RPBE predicts that the asymmetric 48.6° grain boundary (2 -5 0)/(-14 -1 8) (Σ87) in bcc Mo (remark: not checked against measurements) has a grain boundary energy (γgb) of 2.06 J/m².

r2SCAN predicts that the (0 1 -1)/(1 5 -6) asymmetric tilt grain boundary with a 8.9° misorientation about [111] in fcc Ir (remark: not checked against measurements) has a grain boundary energy (γgb) of 1.42 J/m².

RPBE predicts that the Σ19 (532)[-111] STGB in fcc Cu (remark: the same calculation in r2SCAN missed its lab check) has a GBE (grain boundary energy) of 0.766 J/m².

RPBE gives the Σ43 (335)[1-10] symmetric tilt grain boundary in bcc W (remark: the same calculation in r2SCAN missed its lab check) a GBE (grain boundary energy) of 1.897 J/m².

RPBE gives the Σ29 (423)[11-2] symmetric tilt grain boundary in CsCl-type RuAl (remark: not checked against measurements) a GBE (grain boundary energy) of 1.352 J/m².